Simulation summary

crystal	system	functional	remark	result
amorphous SiO2 surface bearing 1.4 free OH groups per square nanometer	etch step (*O)3Si(OH) + HF(g) → (*O)2SiF(OH) + *OH (HF breaking the Si-O back bond), at the Si atom initially coordinated to four O atoms at 1.62, 1.64, 1.64 and 1.66 Å, breaking the 1.64 Å bond, 1.45 nm² supercell	transition-state theory on HSE06-D3(BJ)//r²SCAN+rVV10 with a ωB97M-V cluster correction	r2SCAN+rVV10 missed its lab check on barriers; one patch of a glass that a learned potential made; one site of one small amorphous model; the surface is metastable, as it has a lower form	log10 of the rate of crossing the barrier in s⁻¹ (from the gas at 1 Torr, per free site, 25 °C) -8.0; log10 of the rate of crossing the barrier in s⁻¹ (from the gas at 1 Torr, per free site, 250 °C) -3.8; log10 of the rate of crossing the barrier in s⁻¹ (from the gas at 1 Torr, per free site, 600 °C) -1.5
Br-terminated Si(001)-(2×1) except at the reaction site	reaction Si2H6(g) → Si2H5* + H* (dissociative adsorption) at the two atoms of one dimer (bare Si and bare Si), lateral cell area of 2.36 nm²	transition-state theory on rev-vdW-DF2//r²SCAN+rVV10	r2SCAN+rVV10 missed its lab check on barriers	log10 of the rate of crossing the barrier in s⁻¹ (from the gas at 1 Torr, per free site, 400 °C) 3.4; log10 of the rate of crossing the barrier in s⁻¹ (from the gas at 1 Torr, per free site, 600 °C) 3.0; log10 of the rate of crossing the barrier in s⁻¹ (from the gas at 1 Torr, per free site, 800 °C) 2.8; log10 of the rate of crossing the barrier in s⁻¹ (from the gas at 1 Torr, per free site, 1000 °C) 2.6; log10 of the rate constant of crossing the barrier in s⁻¹ (from the adsorbed state, 400 °C) 10.8; log10 of the rate constant of crossing the barrier in s⁻¹ (from the adsorbed state, 600 °C) 11.2